| compound | symmetry | case | method | remark | result |
|---|---|---|---|---|---|
| TiO<sub>2</sub>(101) (anatase, clean surface) | - | C atom (in C2H6N; bonded to 3 H and N; one of 2 alike) of the adsorbed product of the step Hf(NMe2)4 → Hf(NMe2)3* + NMe2*, coverage 0.86 per nm² | r²SCAN on r²SCAN+rVV10 geometries | the product may have lower forms | Bader effective charge of carbon in the ground state 0.42 e; Bader charge of C with the core hole (hole charge included) -0.78 e; screening electrons gained by the adsorbate with the core hole (Bader count, which overstates charge transfer) 0.25; range (max − min) of C 1s shifts over like atoms in the initial-state approximation 0.08 eV |
| clean Mo(110) | - | C atom (bonded to 3 C, and to Mo of the surface) of intact adsorbed benzaldehyde, coverage 0.89 per nm² | r²SCAN on r²SCAN+rVV10 geometries | - | Bader effective charge of carbon in the ground state -0.15 e; Bader charge of C with the core hole (hole charge included) -1.25 e; screening electrons gained by the adsorbate with the core hole (Bader count, which overstates charge transfer) 0.89 |
| dimerized Si(100) (2×1) fully covered by OH/H pairs, one per dimer, with the OH groups in line along one side of the row | - | C atom (bonded to 2 H, C and Al; one of 3 alike) of intact adsorbed AlEt3, coverage 0.85 per nm² | r²SCAN on r²SCAN+rVV10 geometries | - | Bader effective charge of carbon in the ground state -0.65 e; Bader charge of C with the core hole (hole charge included) -1.32 e; screening electrons gained by the adsorbate with the core hole (Bader count, which overstates charge transfer) 0.08; range (max − min) of C 1s shifts over like atoms in the initial-state approximation 0.36 eV |
| amorphous SiO2 with 4.1 OH per nm² | - | C atom (in C16H41HfN4; bonded to 2 H, N and C; C-N 1.45 Å, C-C 1.52 Å; one of 5 alike) of reacted Hf(NEt2)4 (turned into C16H41HfN4 (with H from the slab, on O)), coverage 0.34 per nm² | r²SCAN on r²SCAN+rVV10 geometries | one small patch, and a learned potential made the glass; the surface is metastable, as it has a lower form; other products may be lower | Bader effective charge of carbon in the ground state 0.39 e; Bader charge of C with the core hole (hole charge included) -0.71 e; screening electrons gained by the adsorbate with the core hole (Bader count, which overstates charge transfer) 0.06; range (max − min) of C 1s shifts over like atoms in the initial-state approximation 0.34 eV |
| Ru(0001), with a full layer of H in fcc hollows | - | C atom (in C11H24HfN3, which has no bond to the surface; bonded to 3 H and N; 7.1 Å above the adsorbate-free surface's top heavy atom; one of 5 alike) of reacted HfCp(NMe2)3 (turned into C11H24HfN3 (with H from the slab, with no bond to the surface)), coverage 0.99 per nm² | r²SCAN on r²SCAN+rVV10 geometries | other products may be lower; the hole is probably overscreened in this small cell; a charge-transfer final state, so the main line may lie higher | Bader charge of C with the core hole (hole charge included) -0.83 e; screening electrons gained by the adsorbate with the core hole (Bader count, which overstates charge transfer) 0.79 |
| Ti | No. 194 | C at an interstitial site (C<sub>i</sub>), most stable site, C next to 6 Ti | DFT (r2SCAN) | - | q<sub>Bader</sub>(C) -2.19 e; C Bader volume 13.1 Å3 |
| Ir(111), with a quarter layer of O in fcc hollows (2×2) | - | C atom (bonded to 3 H and C) of intact adsorbed BuSH, coverage 0.98 per nm² | r²SCAN on r²SCAN+rVV10 geometries | - | Bader effective charge of carbon in the ground state 0.00 e; Bader charge of C with the core hole (hole charge included) -1.10 e; screening electrons gained by the adsorbate with the core hole (Bader count, which overstates charge transfer) 0.29 |
| clean W(110) | - | C atom (in CH3; bonded to 3 H, and to 3 W of the surface) of reacted Pt(MeCp)Me3 (split into C8H13Pt (on W) and CH3 (on W)), coverage 0.88 per nm² | r²SCAN on r²SCAN+rVV10 geometries | other products may be lower | Bader effective charge of carbon in the ground state -0.65 e; Bader charge of C with the core hole (hole charge included) -1.32 e; screening electrons gained by the adsorbate with the core hole (Bader count, which overstates charge transfer) 0.69 |
| bare Rh(111) | - | C atom (bonded to H, 2 C and Hf; one of 5 alike) of intact adsorbed HfCp(NMe2)3, coverage 1.01 per nm² | r²SCAN on r²SCAN+rVV10 geometries | - | Bader effective charge of carbon in the ground state -0.21 e; range (max − min) of C 1s shifts over like atoms in the initial-state approximation 0.13 eV |
| Ni<sub>2</sub>Si | No. 62 | C<sub>i</sub> migration, at the highest saddle for diffusion within the (100) plane, C next to 4 Ni and 2 Si | DFT (r2SCAN) | - | q<sub>Bader</sub>(C) -1.51 e; C Bader volume 9.2 Å3 |
| HfO<sub>2</sub>(001) (monoclinic, clean surface) | - | C atom (bonded to H and 2 C; one of 3 alike) of intact adsorbed pyridine, coverage 0.95 per nm² | r²SCAN on r²SCAN+rVV10 geometries | the surface is metastable, as it has a lower form; a bond of the surface opens | Bader effective charge of carbon in the ground state 0.12 e; Bader charge of C with the core hole (hole charge included) -1.23 e; screening electrons gained by the adsorbate with the core hole (Bader count, which overstates charge transfer) 0.13; range (max − min) of C 1s shifts over like atoms in the initial-state approximation 0.32 eV |
| clean NiAl(110) surface | - | C atom (in C2H6ClSi; bonded to 3 H and Si; one of 2 alike) of reacted SiMe2Cl2 (split into C2H6ClSi (on Al and Ni) and Cl (on Al and Ni)), coverage 1.08 per nm² | r²SCAN on r²SCAN+rVV10 geometries | other products may be lower | Bader effective charge of carbon in the ground state -0.78 e; Bader charge of C with the core hole (hole charge included) -1.41 e; screening electrons gained by the adsorbate with the core hole (Bader count, which overstates charge transfer) 0.60 |
| bare RuAl(110) | - | C atom (bonded to O and Mo; one of 3 alike) of intact adsorbed Mo(CO)6, coverage 1.00 per nm² | r²SCAN on r²SCAN+rVV10 geometries | at best metastable, as a reacted form is lower | Bader effective charge of carbon in the ground state 0.95 e; Bader charge of C with the core hole (hole charge included) 0.31 e; screening electrons gained by the adsorbate with the core hole (Bader count, which overstates charge transfer) 0.91; range (max − min) of C 1s shifts over like atoms in the initial-state approximation 0.11 eV |
| TiN(111), with a full layer of O in the places of the next N, and H on one O in three | - | C atom (in C4H8O; bonded to H, C and O, and to O of the surface) of reacted butanal (turned into C4H9O2 (with OH from the slab, on Ti)), coverage 1.08 per nm² | r²SCAN on r²SCAN+rVV10 geometries | an idealized termination; other products may be lower | Bader effective charge of carbon in the ground state 0.93 e; Bader charge of C with the core hole (hole charge included) -0.13 e; screening electrons gained by the adsorbate with the core hole (Bader count, which overstates charge transfer) 0.92 |
| clean Cu(111) | - | C atom (bonded to 3 H and C) of intact adsorbed EtCOOH, coverage 1.14 per nm² | r²SCAN on r²SCAN+rVV10 geometries | - | Bader effective charge of carbon in the ground state 0.05 e |
| β-Si<sub>3</sub>N<sub>4</sub> (0001) surface without adsorbates | - | C atom (in CH3; bonded to 3 H, and to Si of the surface; one of 3 alike) of reacted AlMe3 (split into Al (on N) and 3 × CH3 (on Si)), coverage 0.67 per nm² | r²SCAN on r²SCAN+rVV10 geometries | the surface is metastable, as it has a lower form; other products may be lower | Bader effective charge of carbon in the ground state -0.72 e; Bader charge of C with the core hole (hole charge included) -1.41 e; screening electrons gained by the adsorbate with the core hole (Bader count, which overstates charge transfer) 0.25 |
| gaseous N,N'-diisopropyl-N'',N''-dimethylguanidine (Hguan) | - | C atom (bonded to 3 H and N; one of 2 alike), isolated molecule | r²SCAN on r²SCAN+rVV10 geometries | - | Bader effective charge of carbon in the ground state 0.41 e; Bader charge of C with the core hole (hole charge included) -0.76 e; range (max − min) of C 1s shifts over like atoms in the initial-state approximation 0.32 eV |
| p(2×2) asymmetric-dimer reconstruction of clean Ge(100) | - | C atom (bonded to H and 2 O) of intact adsorbed HCOOH, coverage 0.78 per nm² | r²SCAN on r²SCAN+rVV10 geometries | less sure, as electrons probably drifted into a level that the hole pulls down | Bader charge of C with the core hole (hole charge included) 0.41 e; screening electrons gained by the adsorbate with the core hole (Bader count, which overstates charge transfer) 0.73 |
| a-Al<sub>2</sub>O<sub>3</sub> functionalized with OH at 7.2 groups/nm² | - | C atom (bonded to O and 2 C; one of 2 alike) of intact adsorbed acetylacetone (enol), coverage 0.90 per nm² | r²SCAN on r²SCAN+rVV10 geometries | one small patch, and a learned potential made the glass; the surface is metastable, as it has a lower form; less sure, as electrons probably drifted into a level that the hole pulls down | Bader charge of C with the core hole (hole charge included) -0.36 e; screening electrons gained by the adsorbate with the core hole (Bader count, which overstates charge transfer) 0.21 |
| 4H-SiC | P63mc | P on C's site next to interstitial O, 4H polytype, charge -1, on the C site with 4 Si at 1.89 Å | DFT (r2SCAN) | - | mean QTAIM charge q(C) of 3 atoms 3.7 Å from the centre of the defect -2.67 e; atoms-in-molecules (AIM) charge of one silicon atom 4.3 Å from the defect's center 2.71 e; atoms-in-molecules (AIM) charge of one carbon atom 4.7 Å from the defect's center -2.72 e; atoms-in-molecules (AIM) charge of one silicon atom 5.3 Å from the defect's center 2.76 e |
| gaseous benzaldehyde | - | C atom (bonded to H and 2 C; C-C 1.38 to 1.39 Å; one of 2 alike), isolated molecule | r²SCAN on r²SCAN+rVV10 geometries | - | Bader effective charge of carbon in the ground state -0.05 e; Bader charge of C with the core hole (hole charge included) -1.22 e |
| clean Pt(111) | - | C atom (in C5MoO5; bonded to O and Mo, and to Pt of the surface; one of 3 alike) of the adsorbed product of the step Mo(CO)6 → Mo(CO)5* + CO*, coverage 0.94 per nm² | r²SCAN on r²SCAN+rVV10 geometries | the program warned about the relaxation's electronic state; the product may have lower forms | Bader effective charge of carbon in the ground state 0.84 e; Bader charge of C with the core hole (hole charge included) 0.20 e; screening electrons gained by the adsorbate with the core hole (Bader count, which overstates charge transfer) 0.99; range (max − min) of C 1s shifts over like atoms in the initial-state approximation 0.18 eV |
| hydroxylated (0001) slab of hexagonal La<sub>2</sub>O<sub>3</sub> (OH coverage: 10.0 nm⁻²) | - | C atom (in C6H16HfN2; bonded to 3 H and N; one of 2 alike) of the adsorbed product of the step O-H* + O-Hf(NEtMe)3* → (O)2Hf(NEtMe)2* + HNEtMe (earlier: Hf(NEtMe)4 binds at O-H and loses NEtMe as HNEtMe), coverage 0.83 per nm² | r²SCAN on r²SCAN+rVV10 geometries | one of several forms of this termination; the surface is metastable, as it has a lower form; the product may have lower forms; a little less sure, as it converged slowly | Bader charge of C with the core hole (hole charge included) -0.75 e; screening electrons gained by the adsorbate with the core hole (Bader count, which overstates charge transfer) 0.13 |
| gaseous bis(tert-butylamino)silane (SiH2(NHtBu)2) | - | C atom (bonded to N and 3 C; one of 2 alike), isolated molecule | r²SCAN on r²SCAN+rVV10 geometries | - | Bader effective charge of carbon in the ground state 0.46 e; Bader charge of C with the core hole (hole charge included) -0.67 e |